{"formula": "Na₂(OH)I", "sg": "C2/c, #15", "xc": "PBE", "formation energy from the elements [eV/atom]": -1.29}